First-principles data

compound; system; functional; remark; activation barrier with respect to the separately adsorbed reactants [eV]
reaction Ni(tmeda)Cl* + Al(CH3)3Cl* → Ni(tmeda)(CH3)Cl* + Al(CH3)2Cl* on Al/Ni-terminated NiAl(110); tmeda: tetramethylethylenediamine; RPBE//rev-vdW-DF2; "the barrier may be far too high, as the path may not begin at the reactant's lowest pose; only an estimate, as no saddle converged; further bonds break past the saddle"; 2.78
conversion of adsorbed CH3C(C)C(CH)CH3 and adsorbed oxygen into adsorbed CH3C(C)C(C)CH3 and adsorbed OH on Ru(0001); -; rev-vdW-DF2; this method missed its lab check; 1.51
conversion of adsorbed (CH3)3CNH2 and adsorbed oxygen into adsorbed CH3C(CH2)(CH3)NH2 and adsorbed OH on Mo(110); -; optB88-vdW//rev-vdW-DF2; the same calculation in rev-vdW-DF2 missed its lab check; 1.56
the reaction acac* + HCOOH* → Hacac* + HCOO* on Rh(111); Hacac: acetylacetone (enol), acac: acetylacetonate; rev-vdW-DF2; this method missed its lab check; 0.05
Al(CH3)3F* + TiF3* → Al(CH3)2F* + Ti(CH3)F3* on Al3Ti(110) (Al termination); -; optB88-vdW//rev-vdW-DF2; the same calculation in rev-vdW-DF2 missed its lab check; 0.16
the reaction Co(Cp)* + H* → Co* + CpH* on Co/Si-terminated CoSi(100); -; r2SCAN+rVV10//rev-vdW-DF2; "the same calculation in rev-vdW-DF2 missed its lab check; the energy of spin polarization is rev-vdW-DF2's; may be too high, as its change with spin is borrowed; the saddle is only one stage's, and another may be higher; DFT didn't follow the whole path; the slab's lower magnetic state isn't used"; 3.36
reaction TiCl4* + SiH3* → TiCl3* + SiH3Cl* on Si-terminated C49-TiSi2(021) (axes a < c < b); -; r2SCAN+rVV10//rev-vdW-DF2; "the same calculation in rev-vdW-DF2 missed its lab check; a lower minimum lies just before the saddle; DFT didn't follow the whole path"; 0.83
reaction of surface-bound MoO(NH2)(OH) with one hydrogen adatom that leaves MoO(NH2) and H2O adsorbed on the Mo/N-terminated (001) face of beta-phase Mo2N; -; rev-vdW-DF2; "this method missed its lab check; the saddle is only one stage's, and another may be higher; a much lower path may exist; DFT didn't follow the whole path"; 1.72
reaction MoO2Cl2* + SiH3* → MoO2Cl* + SiH3Cl* on Mo/Si-terminated tetragonal MoSi2(110); -; rev-vdW-DF2; this method missed its lab check; 0.70
elementary step hfac* + HCOOH* → H(hfac)* + HCOO* over Ir(111); Hhfac: hexafluoroacetylacetone (enol), hfac: hexafluoroacetylacetonate; RPBE//rev-vdW-DF2; "a lower minimum lies just before the saddle; the top lies below the separated reactants or products"; -0.20
elementary step hfac* + HCOOH* → H(hfac)* + HCOO* over Cu(111); Hhfac: hexafluoroacetylacetone (enol), hfac: hexafluoroacetylacetonate; optB88-vdW//rev-vdW-DF2; the same calculation in rev-vdW-DF2 missed its lab check; 0.08
reaction SiCl* + H* → HCl* + Si* on Si-terminated TiSi(210) (axes b < c < a); -; RPBE//rev-vdW-DF2; only an estimate, as no saddle converged; 1.48
the reaction CH3CH(CH)NCHCNC(CH2)CH2* + O* → CH3CH(C)NCHCNC(CH2)CH2* + OH* on Ni(111); -; optB88-vdW//rev-vdW-DF2; the same calculation in rev-vdW-DF2 missed its lab check; 1.36
elementary step Al(CH3CH(CH2)CH3)3* + Ta(CH3)3Cl2* → Al(CH3CH(CH2)CH3)3Cl* + Ta(CH3)3Cl* over Al3Ta(110) with Al termination; -; RPBE//rev-vdW-DF2; "an adsorbed state has a lower form, perhaps behind a barrier; a lower minimum lies just before the saddle"; 0.46
the reaction Sc(acac)2* + H* → Sc(acac)* + Hacac* on Sc/Si-terminated ScSi(010) (axes c < a < b); Hacac: acetylacetone (enol), acac: acetylacetonate; optB88-vdW//rev-vdW-DF2; "the same calculation in rev-vdW-DF2 missed its lab check; the program warned about an electronic state; the saddle is only one stage's, and another may be higher; DFT didn't follow the whole path"; 3.20